Compound  Space group  Theory  Result  experiment
TiF4  Fdd2, No. 43  r2SCAN  density 3.254 g/cm^3; mean nearest-neighbor separation 1.820 Å; cell length a 9.270 Å; cell parameter along the b axis 9.339 Å; unit-cell parameter c 5.842 Å; mean distance d_avg of the 6 nearest atoms from the Ti site 1.901 Å  TiF4 (Pnma): density 2.798 g/cm³ (293.7 K)
HfTaNb2Ge2  I4mm, No. 107  r2SCAN  density 10.82 g/cm^3; mean nearest-neighbor separation 2.702 Å; cell length a 3.817 Å; unit-cell parameter c 14.54 Å; mean distance d_avg of the 5 nearest atoms from the Ta site 2.747 Å  -
CsBrF6  R-3m  HSE06  density 3.486 g/cm^3; mean nearest-neighbor separation 2.029 Å; cell length a 8.117 Å; unit-cell parameter c 8.185 Å; mean distance d_avg of the 12 nearest atoms from the Cs site 3.273 Å  -
L12 TiAl3  Pm-3m  r2SCAN  density 3.456 g/cm^3; mean nearest-neighbor separation 2.797 Å; cell length a 3.956 Å; mean distance d_avg of the 12 nearest atoms from the Al site 2.797 Å  a = 3.967 Å (metastable L1_2, AuCu3 type, made by mechanical alloying); TiAl3 (I4/mmm): density 3.4 g/cm³
CoNi3Pd2  P2/m, No. 10  PBEsol  density 10.38 g/cm^3; mean nearest-neighbor separation 2.487 Å; cell length a 4.393 Å; cell parameter along the b axis 2.600 Å; unit-cell parameter c 6.278 Å; conventional unit cell angle β 92.69 deg  -
Rb2CuBi  Cmcm, No. 63  r2SCAN  density 4.829 g/cm^3; mean nearest-neighbor separation 3.091 Å; cell length a 11.28 Å; cell parameter along the b axis 7.939 Å; unit-cell parameter c 6.812 Å; mean distance d_avg of the 2 nearest atoms from the Cu site 2.573 Å  -
SiO2  Ama2, No. 40  HSE06  density 2.143 g/cm^3; cell length a 8.356 Å; cell parameter along the b axis 8.848 Å; unit-cell parameter c 5.039 Å; mean bond length at the Si site for 4-fold coordination 1.609 Å  SiO2 (hexagonal): density 2650 kg/m³ (298 K)
LiBeZrAu  F-43m, No. 216  r2SCAN  density 8.265 g/cm^3; mean nearest-neighbor separation 2.707 Å; cell length a 6.252 Å; mean distance d_avg of the 8 nearest atoms from the Be site 2.707 Å  -
TiPS  P4/nmm, No. 129  r2SCAN  density 4.156 g/cm^3; mean nearest-neighbor separation 2.533 Å; cell length a 3.452 Å; unit-cell parameter c 7.439 Å; mean distance d_avg of the 9 nearest atoms from the Ti site 2.600 Å  -
Hg3Zn3SeTe5  P3m1, No. 156  r2SCAN  density 6.770 g/cm^3; mean nearest-neighbor separation 2.687 Å; cell length a 4.418 Å; unit-cell parameter c 21.99 Å; mean distance d_avg of the 4 nearest atoms from the Hg site 2.788 Å  -
defect chalcopyrite HgAl2Se4  I-4  PBEsol  density 5.339 g/cm^3; mean nearest-neighbor separation 2.444 Å; cell length a 5.737 Å; unit-cell parameter c 10.78 Å; mean bond length at the Al site for 4-fold coordination 2.409 Å  a = 5.708, c = 10.74 Å (defect chalcopyrite, 298 K); HgAl2Se4 (spinel, Fd-3m): density 6.06 g/cm³ (metastable high-pressure phase, X-ray density)
In5AlGa2N8  Cm, No. 8  r2SCAN  density 6.433 g/cm^3; mean nearest-neighbor separation 2.011 Å; cell length a 22.23 Å; cell parameter along the b axis 3.375 Å; unit-cell parameter c 5.890 Å; conventional unit cell angle β 95.20 deg  -
CaZrPbO5  P-1, No. 2  r2SCAN  density 6.133 g/cm^3; mean nearest-neighbor separation 2.113 Å; cell length a 5.524 Å; cell parameter along the b axis 6.347 Å; unit-cell parameter c 7.617 Å; mean bond length at the Pb site for 4-fold coordination 2.104 Å  -
Al3GaInN5  Imm2  r2SCAN  density 5.902 g/cm^3; mean nearest-neighbor separation 2.039 Å; cell length a 2.964 Å; cell parameter along the b axis 4.262 Å; unit-cell parameter c 14.95 Å; mean distance d_avg of the 6 nearest atoms from the Al site 2.094 Å  -
Mg2GeZnO4  Pmm2, No. 25  rVV10  density 4.483 g/cm^3; mean nearest-neighbor separation 2.067 Å; cell length a 4.237 Å; cell parameter along the b axis 6.645 Å; unit-cell parameter c 3.297 Å; mean distance d_avg of the 4 nearest atoms from the Ge site 2.161 Å  -
NbTi2RuN4  P3m1, No. 156  PBEsol  density 7.295 g/cm^3; mean nearest-neighbor separation 2.128 Å; cell length a 2.906 Å; unit-cell parameter c 10.76 Å; mean distance d_avg of the 6 nearest atoms from the Ti site 2.131 Å  -
Hg4BrCl5I2  Fmm2, No. 42  r2SCAN+D3(BJ)  density 5.856 g/cm^3; mean nearest-neighbor separation 2.594 Å; cell length a 8.634 Å; cell parameter along the b axis 8.809 Å; unit-cell parameter c 19.59 Å; mean bond length at the Br site for 2-fold coordination 2.621 Å  -
LaAlGa2O6  R-3, No. 148  r2SCAN  density 5.366 g/cm^3; mean nearest-neighbor separation 1.966 Å; cell length a 5.024 Å; unit-cell parameter c 17.05 Å; mean distance d_avg of the 3 nearest atoms from the Ga site 1.911 Å  -
In2SSeTe  P21/m  r2SCAN+D3(BJ)  density 5.771 g/cm^3; mean nearest-neighbor separation 2.633 Å; cell length a 6.961 Å; cell parameter along the b axis 4.042 Å; unit-cell parameter c 9.927 Å; conventional unit cell angle β 105.2 deg  -
PtAl5  P-3m1, No. 164  r2SCAN  density 5.816 g/cm^3; mean nearest-neighbor separation 2.712 Å; cell length a 2.881 Å; unit-cell parameter c 13.10 Å; mean distance d_avg of the 6 nearest atoms from the Pt site 2.611 Å  -
RbNaMg2As2  P4mm, No. 99  r2SCAN  density 3.147 g/cm^3; mean nearest-neighbor separation 2.920 Å; cell length a 4.476 Å; unit-cell parameter c 8.085 Å; mean distance d_avg of the 13 nearest atoms from the Rb site 3.778 Å  -
Zn2Cd3In2S8  F222, No. 22  r2SCAN  density 4.386 g/cm^3; mean nearest-neighbor separation 2.399 Å; cell length a 11.09 Å; cell parameter along the b axis 11.22 Å; unit-cell parameter c 11.61 Å; mean bond length at the Zn site for 4-fold coordination 2.362 Å  -
Li3Zn  P-6m2  r2SCAN  density 2.076 g/cm^3; mean nearest-neighbor separation 2.811 Å; cell length a 2.873 Å; unit-cell parameter c 9.647 Å; mean distance d_avg of the 12 nearest atoms from the Li site 2.924 Å  -
Sc5In3N8  Immm  HSE06  density 6.005 g/cm^3; mean nearest-neighbor separation 2.233 Å; cell length a 4.544 Å; cell parameter along the b axis 4.561 Å; unit-cell parameter c 18.18 Å; mean distance d_avg of the 6 nearest atoms from the In site 2.292 Å  -